When C10H10F6N2Ti (space group Ibam) is calculated with HSE, the calculated direct band gap is 4.53 eV and the calculated E<sub>g</sub>^SOC is 4.53 eV.
We ran r2SCAN+rVV10 on C<sub>7</sub>H<sub>8</sub>N<sub>2</sub> (space group #82) and found that its splitting of the top two valence bands is 0.00 eV.